Simulation summary

| compound | symmetry | case | functional | remark | surface energy per unit area [J/m^2] |
|---|---|---|---|---|---|
| NbRh4In3 (001) | I4/mmm, tetragonal | - | r²SCAN | - | 1.58 |
| Sr3Bi2O6 (110) | I4/mmm, tetragonal | - | r²SCAN | perhaps lowered by a distortion | 1.15 |
| CaCrF5 (100) | C2/c, monoclinic | - | r2SCAN+U | - | 0.67 |
| Mg6Ge2Si (013) | Immm, orthorhombic | - | r²SCAN | - | 0.66 |
| TaMn3 (01-12) | P3m1, trigonal | - | r²SCAN | - | 2.56 |
| Rb2NaBiF6 (210) | Fm-3m, cubic | - | r²SCAN | - | 0.30 |
| realgar (arsenic monosulfide) | P21/c, monoclinic | (010) slab | r2SCAN+rVV10 | - | 0.17 |
| Sn4S5 | C2/m | (40-1) surface | r²SCAN | - | 0.09 |
| spinel ZnSc2O4 (100) | - | - | r²SCAN | may be polar | 1.73 |
| TlSr2SbO6 (11-20) | R-3, rhombohedral | - | r²SCAN | - | 1.05 |
| BaAl4Se7 (10-1) | Pc, monoclinic | - | r²SCAN | - | 0.39 |
| tetragonal Na3PS4 | P-421c | (110) surface | r2SCAN+rVV10 | - | 0.45 |
| Tl4SI2 | Pbam | (021) surface | r2SCAN+rVV10 | - | 0.24 |
| trinickel boride (Ni3B) | Pnma, orthorhombic | (210) slab, non-spin-polarized | r²SCAN | - | 2.82 |
| Mg6Ni (101) | P-1, triclinic | non-spin-polarized | r²SCAN | - | 0.81 |
| Co4Ga3Ge (2-1-13) | R3, rhombohedral | - | r²SCAN | - | 1.63 |
| CuTaF6 | P42/mcm | (102) surface, another cut | r2SCAN+rVV10 | may be polar | 1.08 |
| FeAl3Si2 (110) | Pbcn, orthorhombic | non-spin-polarized | r²SCAN | - | 1.32 |
| BaGaSi5O2N7 (001) | P1, triclinic | - | r²SCAN | may be polar | 2.34 |
| Sr2Mg3H10 | C2/m | (110) surface | r²SCAN | - | 0.64 |
| Ag2MnGeS4 (213) | I-4, tetragonal | - | r²SCAN | may be polar | 0.56 |
| NdCBr (001) | C2/m, monoclinic | - | r2SCAN+rVV10 | - | 0.11 |
| anti-Ruddlesden-Popper Sr4Sb2O (001) | I4/mmm, tetragonal | - | r2SCAN+rVV10 | - | 0.52 |
| Ba3Mo2O8 (001) | C2/c, monoclinic | - | r²SCAN | perhaps lowered by a distortion | 0.56 |